Calculated properties

hexagonal CuPd₃SrB (P6/mmm, No. 191) by r²SCAN → mean Bader basin volume (Sr) 17.6 Å³, mean Bader basin volume (Pd) 18.6 Å³, mean Bader basin volume (Cu) 15.3 Å³, mean Bader basin volume (B) 7.5 Å³
Sr-Cu-Al compound Sr$_3$Cu$_4$Al$_4$ (I$\bar{4}$3m) by r²SCAN → mean Bader basin volume (Sr) 20.5 Å³, mean Bader basin volume (Cu) 29.2 Å³, mean Bader basin volume (Al) 14.9 Å³
Zr$_6$CN$_2$ (P$\bar{3}$1m) by r²SCAN → mean Bader basin volume (Zr) 18.4 Å³, mean Bader basin volume (C) 14.6 Å³, mean Bader basin volume (N) 12.6 Å³
C18H32CdN6O8 (C2) by r2SCAN+rVV10 → mean Bader basin volume (N) 13.0 Å³, mean Bader basin volume (H) 5.7 Å³, mean Bader basin volume (Cd) 15.7 Å³, mean Bader basin volume (C) 7.2 Å³, mean Bader basin volume (O) 17.5 Å³
LaAg2Sn (P63/mmc) by r²SCAN → mean Bader basin volume (La) 22.8 Å³, mean Bader basin volume (Ag) 22.6 Å³, mean Bader basin volume (Sn) 28.6 Å³
lithium cadmium tungsten fluoride LiCdWF$_8$ (I$\bar{4}$) by r2SCAN+U → mean Bader basin volume (Li) 3.1 Å³, mean Bader basin volume (Cd) 13.4 Å³, mean Bader basin volume (W) 8.9 Å³, mean Bader basin volume (F) 13.2 Å³
ordered BaMg$_2$Sn$_{0.5}$Ge$_{1.5}$ (P$\bar{4}$m2) by r²SCAN → mean Bader basin volume (Ba) 28.7 Å³, mean Bader basin volume (Mg) 7.8 Å³, mean Bader basin volume (Sn) 40.0 Å³, mean Bader basin volume (Ge) 42.9 Å³
Sr-Pd-Au compound Sr$_6$PdAu$_2$ (Pnnm) by r²SCAN → mean Bader basin volume (Sr) 32.4 Å³, mean Bader basin volume (Pd) 54.8 Å³, mean Bader basin volume (Au) 60.1 Å³